First-principles data

PtCu6O8 in P2/m was studied in DFT-HSE06, where its volume equals 12.4 Å³ per atom.
Within DFT-r2SCAN, SnHf3B8O20 in P1 is found to have a formation energy of -2.83 eV per atom.
MnPb2O4 in P42/mbc was studied in DFT-r2SCAN, where its shear modulus equals 18 GPa and its Young's modulus equals 50 GPa.
Within r2SCAN+U, a neutral O vacancy in Ca3Mn2Si4O14 in C2/c (O-rich) is found to have a formation energy of 3.29 eV.
The point defect C_{i} in Ni4ScGe2 in P42/mnm was studied in DFT-r2SCAN, where its binding energy of one added C atom equals -1.72 eV, its volume that one added C atom takes up equals 8.4 Å³ and its change of the cell's net moment with one C atom added equals 0.00 μB.
Within DFT-r2SCAN, InLi2 in Cmcm is found to have a density of 3.84 g/cm³, an energy above competing phases of -11 meV/atom, a cohesive energy of 2.21 eV/atom and a states at Fermi level of 0.24 per eV per atom.
The neutral point defect V_{Ag} in In7Cd6Ag4Li3S20 in I-4 (in the silver-rich limit) was studied in DFT-r2SCAN, where its formation energy equals 1.46 eV.
ZrAl2Si in I-4m2 was studied in DFT-r2SCAN, where its density equals 4.39 g/cm³, its energy above competing phases equals 53 meV/atom, its cohesive energy equals 4.85 eV/atom and its states at Fermi level equals 0.21 per eV per atom.
PtMgLa2O6 in P21/c was studied in DFT-HSE06, where its theoretical least direct gap equals 3.95 eV and its theoretical band gap with spin-orbit coupling equals 3.87 eV.
Within DFT-r2SCAN, BaSi4O9 in P321 is found to have a formation energy of -3.08 eV per atom.
Within DFT-r2SCAN, MgBiTlLi2Se4 in R3m is found to have a density of 5.67 g/cm³, an energy above competing phases of 30 meV/atom and a cohesive energy of 3.15 eV/atom.
Within DFT-r2SCAN, Sn5Ru8Ta3 in Cmmm is found to have a magnetic moment of 0.00 μB per atom.